Simulation summary

Task: estimate the PBE result for Ho4Tl3 [I-43d, no. 220].
Answer: energy of formation -0.24 eV per atom

Q: What does r²SCAN+rVV10 give for lead(II) bromide [P42/mnm, no. 136]?
A: The net moment is 0.00 μB per atom.

Q: What does r²SCAN+rVV10 give for Ra4Ba2Au3As3 [I4/mmm, no. 139]?
A: The bulk modulus is 39 GPa.

Q: What does r2SCAN give for RbCu2F7 [P4/nbm, no. 125]?
A: The density is 4.24 g/cm³, the energy above competing phases is 7 meV/atom and the cohesive energy is 3.45 eV/atom.